Task: estimate the r²SCAN result for Ca3CSe in R3c.
Answer: net magnetization 0.0 μB/atom

Q: What does r2SCAN+rVV10 give for ScLaC2 in P2_1/m (remark: the magnetic order is undecided)?
A: The net magnetization is 0.1 μB/atom.

Q: What does r²SCAN give for Nb3RuO10 in I4/mmm?
A: The bulk modulus is 176 GPa.

Q: What does r2SCAN+rVV10 give for ScCuBaTe3 in Cmcm?
A: The net magnetization is 0.0 μB/atom.